DFT results

At the DFT (PBEsol) level, the (010) surface of M-type GdTaO4 [C2/c] (11.0 Å film) shows a surface energy per unit area of 1.41 J/m2.

According to DFT (LDA), tetragonal MgSc4Ag5(110) [P4/mmm] (9.4 Å film) (remark: doubtful: it includes the strain energy of another functional's geometry) has a surface energy per unit area of 1.28 J/m2.

At the PET-OMat-S (machine-learned potential) level, hexagonal Ag5Se(10-10) [P-62m] (17.5 Å film) shows a surface energy per unit area of 0.48 J/m2.

At the SG4 level, tetragonal Mg5Pd(101) [P4/mmm] (12.4 Å film) (remark: doubtful: it includes the strain energy of another functional's geometry) shows a surface energy per unit area of 0.98 J/m2.

At the MEAM (force field) level, hexagonal Ca3Mg4(0001) [P6_3/m] (13.6 Å film) shows a surface energy per unit area of 0.46 J/m2.

According to BEEF-vdW, rhombohedral TiHf2NbC4(11-20) [R3m] (8.0 Å film) (remark: doubtful: it includes the strain energy of another functional's geometry) has a surface energy per unit area of 3.46 J/m2.

According to PET-MAD-S 1.6 (machine-learned potential), monoclinic Ag2HgSiS3Te(010) [Cm] (11.9 Å film) has a surface energy per unit area of 0.27 J/m2.

According to DFT (r2SCAN), hcp Hf(0001) [P6_3/mmc] (12.5 Å film) has a surface energy per unit area of 1.96 J/m2.

At the DFT (PBEsol) level, tetragonal RuNi3Al4(110) [P4/mmm] (10.4 Å film) shows a surface energy per unit area of 1.94 J/m2.

According to DFT (PBEsol), the (10-11) surface of Ni4Zn [R-3m] (8.6 Å film) has a surface energy per unit area of 2.21 J/m2.

According to r2SCAN+rVV10, tetragonal CoPdP(100) [P4/nmm] (3.6 Å film) has a surface energy per unit area of 2.04 J/m2.

At the PET-OMat-S (machine-learned potential) level, monoclinic Ge2Si5C(010) [Cm] (5.5 Å film) (remark: doubtful: the cells may differ in a second way, such as a distortion that only some of them made, so their differences needn't come from the stated change) shows a surface energy per unit area of 0.97 J/m2.